Nb2CN (R-3m); PET-MAD-S 1.6 (machine-learned potential); volume per atom 11.2 Å3/atom